Task: estimate the r²SCAN result for an O atom (bonded to 1 In, 1 Ga and 1 Zn at 1.84 to 2.02 Å) in InGaZnO4 with an amorphous structure (no defects, quench #2) (remark: such values missed their lab check; a learned potential made the glass).
Answer: ¹⁷O quadrupole coupling C_Q (eQV_zz/h) 5.36 MHz and quadrupole asymmetry parameter η 0.87